InNaSi2O6 pyroxene, no spin; r²SCAN; formation enthalpy -2.6 eV atom⁻¹
Cu2Sc2O5 in Pna21, (201) surface; r²SCAN+U+rVV10 (remark: may be polar); surface energy γ 1.6 J/m^2
Bi2SeS2 in Pnma; r²SCAN+D4; mass per unit volume 7.08 g cm⁻³; energy relative to the most stable decomposition products 12 meV per atom
WTa7Si16 in P3121; PBEsol; bulk elastic modulus 201 GPa
MoTb2Si2 in C2/m; r²SCAN; average volume per atom 21 Å³ per atom
TaZrC2 in R-3m, (10-14) surface plane; r²SCAN; ΔE_ads(CO) at the r²SCAN level -0.77 eV
MgLaBaSbO6 in Pc; HSE06; theoretical smallest direct band-gap energy Eg,dir 5.21 eV; theoretical band gap with SOC 5.13 eV
Cs2TeS2 in Cmc21; r²SCAN+rVV10; average volume per atom 36 Å³ per atom
GaRh4GeAs2 in Pm, (011) surface plane; r²SCAN+rVV10; surface energy γ 1.6 J/m^2
NaLiSn2N2 in Pmn21; HSE06; theoretical smallest direct band-gap energy Eg,dir 2.32 eV
Bi2Hf2N in P-3m1; r²SCAN; average volume per atom 22 Å³ per atom
K3ScBr6 in P21/c; r²SCAN+rVV10; formation enthalpy -2.0 eV atom⁻¹
AuSrKTe in P4/mmm; HSE06; theoretical smallest direct band-gap energy Eg,dir 2.37 eV
columbite-type V2NiO6, Vac_Ni⁰ defect, Ni-rich; r²SCAN+U; energy of formation 5.4 eV
antiferroelectric ZrPbO3; HSE06; theoretical smallest direct band-gap energy Eg,dir 3.86 eV
SnCsP in P63mc; HSE06; theoretical smallest direct band-gap energy Eg,dir 1.03 eV; theoretical band gap with SOC 1.01 eV